Computed values

Q: What does r²SCAN+rVV10//rev-vdW-DF2 give for Ti(CH3CH(CH3)O)2 adsorbed on Si-terminated C49-TiSi2(021) (axes a < c < b) (remark: the same calculation in rev-vdW-DF2 missed its lab check; the surface itself rearranges)?
A: The reaction energy to form it from solid titanium and gaseous CH4, H2O and H2 is 0.44 eV.

Task: estimate the HSE06-D3(BJ)//r²SCAN+rVV10 result for the reaction AlBr2* + F* + SiBr4(g) → AlBr3* + SiFBr3(g) at the added Al atom (originally bonded to 5 F) on α-AlF3(01-12) with an added AlF3 monomer (1.92 nm^2 surface supercell) (remark: not checked against measurements; a state may be metastable).
Answer: ligand uptake energy (negative = exothermic) -0.10 eV

Q: What does r2SCAN give for an O atom (bonded to 1 In and 3 Zn at 1.99 to 2.16 Å) in amorphous In-Zn mixed oxide with a molar In-to-Zn ratio of 1:5 (quenched, defect-free, sample ID 1) (remark: such values missed their lab check; a learned potential made the glass)?
A: The ¹⁷O NMR quadrupolar coupling parameter C_Q is 4.01 MHz and the ηQ is 0.57.

Q: What does PBEsol give for interstitial Al in bixbyite In2O3 (Ia-3) (charge +3)?
A: The Al–O distance to the 2 nearest O neighbors is 1.75 Å, the longitudinal force constant ΦL(Al–O) for the 2 O atoms nearest to Al is 16.6 eV/Å², the Al–O distance (3rd to 4th nearest O atoms) is 1.79 Å, the Al–O bond-stretching force constant k (3rd–4th closest O atoms) is 12.7 eV/Å², the distance between Al and its nearest In neighbour is 2.71 Å and the bond-stretching force constant k between Al and its nearest In neighbor is 6.1 eV/Å².